Task: estimate the r²SCAN result for brannerite-type ZnV2O6 [C2/m].
Answer: percent change in lattice parameter a per 1% change in volume 0.18, Δb/b (%) per 1% ΔV/V 0.01 and Δc/c0 in percent at a ΔV/V0 of 1% 0.43

Q: What does r²SCAN give for L10 CoNi?
A: The percent change in lattice parameter a per 1% change in volume is 0.33 and the Δc/c0 in percent at a ΔV/V0 of 1% is 0.35.

Task: estimate the r2SCAN+U result for NiPt2O6 [P-31m].
Answer: percent change in lattice parameter a per 1% change in volume 0.16 and Δc/c0 in percent at a ΔV/V0 of 1% 0.68

Q: What does r²SCAN give for CoZn13 [C2/m]?
A: The percent change in lattice parameter a per 1% change in volume is 0.24, the Δb/b (%) per 1% ΔV/V is 0.43 and the Δc/c0 in percent at a ΔV/V0 of 1% is 0.33.

Task: estimate the r2SCAN+rVV10 result for Ag2InGaTe4 [I-42m].
Answer: percent change in lattice parameter a per 1% change in volume 0.35 and Δc/c0 in percent at a ΔV/V0 of 1% 0.31

Task: estimate the r2SCAN+rVV10 result for Sr2N [R-3m].
Answer: percent change in lattice parameter a per 1% change in volume 0.24 and Δc/c0 in percent at a ΔV/V0 of 1% 0.51

Q: What does r²SCAN give for TiCu2P [I41/amd]?
A: The percent change in lattice parameter a per 1% change in volume is 0.33 and the Δc/c0 in percent at a ΔV/V0 of 1% is 0.34.

Task: estimate the r²SCAN result for CaBiO(CO3)F [Pcca].
Answer: percent change in lattice parameter a per 1% change in volume 0.30, Δb/b (%) per 1% ΔV/V 0.39 and Δc/c0 in percent at a ΔV/V0 of 1% 0.31